Crystal, Space group, Case, Method, Remark, Ballistic conductance per unit width G/W [G₀/nm], Sharvin conductance per unit area [×10¹⁵ S/m²], per-area ballistic conductance ratio (G/A)/(G/A)_bulk, "Conductivity ratio σ/σ_bulk assuming equal, constant relaxation times", Ballistic conductance relative to the clean film along the same crystal direction
Ir, Fm-3m, "unsupported (100) film with a thickness of 0.77 nm, made, thickness: 4 atomic layers, top-side adsorbate: ordered O at 6.7 atoms/nm², temperature: 300 K, transport direction: [001]", RPBE on rescaled r2SCAN geometries, not checked against measurements, 14.6, 1.46, 0.725, 0.393, 0.663